| Formula | Symmetry | Case | Method | Remark | Result |
|---|---|---|---|---|---|
| tetragonal Ga2AlNAs2 | I-4m2 | - | PET-OMat-S+D3(BJ) (machine-learned potential) | - | mean atomic volume 18 A^3/atom |
| hexagonal NbMoS4 | P-6m2 | Ta_Nb defect, substitution level 1/4 | PBE+D3(BJ) | - | near-Fermi-level density of states (DOS, window half-width ≈ 0.4 eV) 0.351 states/eV per atom |
| monoclinic TiSnS4 | C2/m | atomically thin sheet, 1L | optB86b-vdW | doubtful | work function Φ 6.4 eV |
| cubic HgLi3(1 1 0) surface | Fm-3m | thickness t = 4.6 Å | PBE | - | calculated E_gap 0.0 eV |